Calculated properties

Nb3TeI3Cl4 (P3m1) was studied in rev-vdW-DF2, where its average volume per atom equals 27.7 Å^3/atom. BaAg$_{3}$Al$_{5}$ (Cmcm) was studied in r2SCAN, where its average volume per atom equals 20.9 Å^3/atom. Fe$_{3}$Co$_{4}$Ge (Im$\bar{3}$m) was studied in r2SCAN, where its average volume per atom equals 11.6 Å^3/atom. Pd$_{5}$InAl$_{2}$ (I4/mmm) was studied in r2SCAN, where its average volume per atom equals 15.1 Å^3/atom.